Simulation summary

* tetragonal RuPd2Pt (space group P4mm, No. 99): DFT-r2SCAN plasma frequency 5.85 eV, rms Fermi velocity 4.08 ×10⁵ m/s, resistivity times mean free path 6.71 ×10⁻¹⁶ Ω m², lowest plasma frequency 4.93 eV, highest plasma frequency 6.26 eV, resistivity times mean free path along best axis 5.73 ×10⁻¹⁶ Ω m²
* Sr2AuSb2 (space group C2/m): r²SCAN+rVV10 absorption of a small sphere in water (400 to 700 nm) 13 μm²/μm³, absorption of a small sphere in water (700 to 1350 nm) 2.9 μm²/μm³